- MgVBe2 (P3m1): r2SCAN formation energy 0.01 eV per atom
- trigonal RhGaFeCuO₅ (P3m1, no. 156): r2SCAN+U+rVV10 formation energy -1.42 eV per atom
- triclinic ScAuTe₃ (P1, no. 1): r2SCAN+rVV10 formation energy -0.72 eV per atom
- trigonal Ti₂ZrC₃ (P-3m1, no. 164): r2SCAN net magnetic moment 0.00 μB per atom
- tetragonal V₄MgO₅ (I4/m, no. 87): HSE06 mean altermagnetic splitting in HSE06 0.108 eV
- monoclinic NiNaO₂: r2SCAN spin polarisation of a current along its best direction 0.00 %, largest altermagnetic splitting 0.00 eV, mean altermagnetic splitting 0.000 eV
- hexagonal BeWB (P-62m, no. 189): r2SCAN volume 9.5 Å³ per atom
- orthorhombic Cu₄Ru₂Si (Cmc2₁, no. 36): r2SCAN net magnetic moment 0.00 μB per atom
- tetragonal Cd₂AgTlO₄ (P4/mmm, no. 123): r2SCAN formation energy -0.82 eV per atom
- Li5NbO4 (P-1): r2SCAN formation energy -2.17 eV per atom
- orthorhombic VAlMn₆O₁₆ (Fmmm, no. 69): r2SCAN+U (remark: the magnetic order is undecided) net magnetic moment 0.25 μB per atom
- BiInO2 (P63/mmc): r2SCAN+rVV10 formation energy -1.42 eV per atom